r2SCAN+rVV10 gives a freestanding (001)-oriented ZrO$_2$ thin film 6 cation layers thick, cut from the ferroelectric orthorhombic Pca2_1 phase (polar axis c, 1×2 cell, with 2 × (OH⁻ added on the positive face and H⁺ added on the negative face), doped with 2 Gd for Zr and 1 O vacancy per 53 Å² cell, dopants in the outermost cation layer at the polarization's negative face) (remark: not checked against measurements; includes a lasting rearrangement of the host) a mean change on doping in the bond vectors of cation layer 1 (counted from the polarization's positive face) of 0.01 Å, a mean change on doping in the bond vectors of cation layer 2 (counted from the polarization's positive face) of 0.01 Å, a mean change on doping in the bond vectors of cation layer 3 (counted from the polarization's positive face) of 0.03 Å, a mean change on doping in the bond vectors of cation layer 4 (counted from the polarization's positive face) of 0.08 Å, a mean change on doping in the bond vectors of cation layer 5 (counted from the polarization's positive face) of 0.34 Å and a mean change on doping in the bond vectors of cation layer 6 (counted from the polarization's positive face) of 0.49 Å.

r2SCAN+rVV10 gives a vacuum-separated Hf$_{0.5}$Zr$_{0.5}$O$_2$ (101) slab containing 6 cation planes and constructed from the tetragonal structure (space group P42/nmc) (indexed on a 3.6 × 3.6 × 5.2 Å cell, Hf and Zr in alternate planes, bare, doped with 2 Dy for Hf and 1 O vacancy per 45 Å² cell, dopants in the middle layers) (remark: not checked against measurements; the doped film is only metastable) a mean change on doping in the bond vectors of cation layer 1 (counted from the surface, mean of both faces) of 0.20 Å, a mean change on doping in the bond vectors of cation layer 2 (counted from the surface, mean of both faces) of 0.28 Å and a mean change on doping in the bond vectors of cation layer 3 (counted from the surface, mean of both faces) of 0.22 Å.

r2SCAN+rVV10 predicts that a free-standing (110) film of 6 cation layers cut from rutile (P42/mnm) TiO2 (2×1 cell, bare, doped with 1 Ta for Ti and 1 N for O per 38 Å² cell, dopants in the outermost cation layer) (remark: not checked against measurements) has a mean change on doping in the bond vectors of cation layer 1 (counted from the face near the dopants) of 0.06 Å, a mean change on doping in the bond vectors of cation layer 2 (counted from the face near the dopants) of 0.08 Å, a mean change on doping in the bond vectors of cation layer 3 (counted from the face near the dopants) of 0.04 Å, a mean change on doping in the bond vectors of cation layer 4 (counted from the face near the dopants) of 0.02 Å, a mean change on doping in the bond vectors of cation layer 5 (counted from the face near the dopants) of 0.01 Å and a mean change on doping in the bond vectors of cation layer 6 (counted from the face near the dopants) of 0.00 Å.

r2SCAN+rVV10 gives a freestanding (001)-oriented HfO$_2$ thin film 6 cation layers thick, cut from the ferroelectric orthorhombic Pca2_1 phase (polar axis c, 1×2 cell, with 2 × (OH⁻ added on the positive face and H⁺ added on the negative face), doped with 2 In for Hf and 1 O vacancy per 52 Å² cell, dopants in the middle layers) (remark: not checked against measurements) a mean change on doping in the bond vectors of cation layer 1 (counted from the polarization's positive face) of 0.02 Å, a mean change on doping in the bond vectors of cation layer 2 (counted from the polarization's positive face) of 0.04 Å, a mean change on doping in the bond vectors of cation layer 3 (counted from the polarization's positive face) of 0.16 Å, a mean change on doping in the bond vectors of cation layer 4 (counted from the polarization's positive face) of 0.31 Å, a mean change on doping in the bond vectors of cation layer 5 (counted from the polarization's positive face) of 0.52 Å and a mean change on doping in the bond vectors of cation layer 6 (counted from the polarization's positive face) of 0.49 Å.

r2SCAN+rVV10 predicts that a freestanding (100)-oriented Hf$_{0.5}$Zr$_{0.5}$O$_2$ thin film 6 cation layers thick, cut from the ferroelectric orthorhombic Pca2_1 phase (polar axis c, Hf and Zr in alternate planes, 1×2 cell, bare, doped with 1 Ta for Hf and 1 N for O per 51 Å² cell, dopants in the second cation layer at the face with the lower vacuum level before doping) (remark: not checked against measurements; the doped film is only metastable) has a mean change on doping in the bond vectors of cation layer 1 (counted from the face with the higher vacuum level before doping) of 0.00 Å, a mean change on doping in the bond vectors of cation layer 2 (counted from the face with the higher vacuum level before doping) of 0.01 Å, a mean change on doping in the bond vectors of cation layer 3 (counted from the face with the higher vacuum level before doping) of 0.01 Å, a mean change on doping in the bond vectors of cation layer 4 (counted from the face with the higher vacuum level before doping) of 0.05 Å, a mean change on doping in the bond vectors of cation layer 5 (counted from the face with the higher vacuum level before doping) of 0.13 Å and a mean change on doping in the bond vectors of cation layer 6 (counted from the face with the higher vacuum level before doping) of 0.09 Å.

r2SCAN+rVV10 predicts that a free-standing (101) film of 6 cation layers cut from tetragonal (P42/nmc) HfO2 (indexed on a 3.6 × 3.6 × 5.2 Å cell, with 2 H2O taken up on each face, doped with 1 Ti for Hf per 45 Å² cell, dopants in the outermost cation layer at the face with the lower vacuum level before doping) (remark: not checked against measurements; includes the doped film's leaving its phase; sensitive to the arrangement of H) has a mean change on doping in the bond vectors of cation layer 1 (counted from the face with the higher vacuum level before doping) of 0.08 Å, a mean change on doping in the bond vectors of cation layer 2 (counted from the face with the higher vacuum level before doping) of 0.19 Å, a mean change on doping in the bond vectors of cation layer 3 (counted from the face with the higher vacuum level before doping) of 0.36 Å, a mean change on doping in the bond vectors of cation layer 4 (counted from the face with the higher vacuum level before doping) of 0.47 Å, a mean change on doping in the bond vectors of cation layer 5 (counted from the face with the higher vacuum level before doping) of 0.52 Å and a mean change on doping in the bond vectors of cation layer 6 (counted from the face with the higher vacuum level before doping) of 0.70 Å.

r2SCAN+rVV10 predicts that an unsupported (0001) slab of corundum-type α-Al$_2$O$_3$ (space group R$\bar{3}$c) containing 7 cation layers (indexed on a 4.8 × 4.8 × 13.0 Å cell, 2×2 cell, bare, doped with 2 N for O and 1 O vacancy per 78 Å² cell, dopants in the middle layers) (remark: not checked against measurements) has a mean change on doping in the bond vectors of cation layer 1 (counted from the surface, mean of both faces) of 0.01 Å, a mean change on doping in the bond vectors of cation layer 2 (counted from the surface, mean of both faces) of 0.03 Å, a mean change on doping in the bond vectors of cation layer 3 (counted from the surface, mean of both faces) of 0.11 Å and a mean change on doping in the bond vectors of cation layer 4 (counted from the surface, mean of both faces) of 0.20 Å.

r2SCAN+rVV10 predicts that an unsupported ($\bar{1}$11) nanosheet comprising 6 cationic layers of m-Hf$_{0.5}$Zr$_{0.5}$O$_2$ (P21/c) (Hf and Zr in alternate planes, bare, doped with 1 N for O and 1 F for O per 44 Å² cell, dopants in the outermost cation layer) (remark: not checked against measurements) has a mean change on doping in the bond vectors of cation layer 1 (counted from the face near the dopants) of 0.14 Å, a mean change on doping in the bond vectors of cation layer 2 (counted from the face near the dopants) of 0.04 Å, a mean change on doping in the bond vectors of cation layer 3 (counted from the face near the dopants) of 0.01 Å, a mean change on doping in the bond vectors of cation layer 4 (counted from the face near the dopants) of 0.00 Å, a mean change on doping in the bond vectors of cation layer 5 (counted from the face near the dopants) of 0.00 Å and a mean change on doping in the bond vectors of cation layer 6 (counted from the face near the dopants) of 0.00 Å.